Computed values

[WC] BaCoSeSO₈ [Cm] (remark: doubtful: it includes the strain energy of another functional's geometry): energy of mixing from BaCoS2O8 and BaCoSe2O8 in the C2/m structure = 3.796 meV/atom